| compound | space group | case | functional | Néel temperature in the mean-field approximation (linear response) [K] | Curie-Weiss temperature from linear response [K] | magnon band width W_mag (linear-response method) [meV] |
|---|---|---|---|---|---|---|
| Fe3Cr2F15 | C2/c | transition: Néel | r²SCAN+U linear response | 462 | -378 | 53 |